Formula	Symmetry	Case	Functional	Remark	Result
monoclinic NbSnS$_4$	P2/m	-	PBE+rVV10L	-	density of states within about 0.2 eV of the Fermi energy 0.444 states/eV per atom
trigonal PdSe$_2$	P-3m1	on the lattice of PdTe2	r2SCAN+rVV10	-	density of states within about 0.2 eV of the Fermi energy 0.410 states/eV per atom; mean carrier speed at the Fermi energy 3.906 10⁵ m/s
rock-salt ZrC	Fm-3m	-	PBE	-	density of states within about 0.2 eV of the Fermi energy 0.152 states/eV per atom; mean carrier speed at the Fermi energy 5.634 10⁵ m/s
hexagonal MoReS$_4$	P-6m2	at 8 GPa	PBE+D3(BJ)	-	density of states within about 0.2 eV of the Fermi energy 0.453 states/eV per atom
Pd3GaBiS2	R-3m	-1.5% biaxial strain in the (10-10) plane	PBEsol	-	density of states within about 0.2 eV of the Fermi energy 0.423 states/eV per atom
GeSi3C3Sn	P3m1	-	PBE+D3(BJ)	-	density of states within about 0.2 eV of the Fermi energy 0.122 states/eV per atom
Pd2GeBi	Cm	-	RPBE	-	density of states within about 0.2 eV of the Fermi energy 0.354 states/eV per atom
orthorhombic LiInPb$_2$O$_6$	Pmm2	on the lattice of LiInSn2O6	PBEsol	doubtful	density of states within about 0.2 eV of the Fermi energy 0.020 states/eV per atom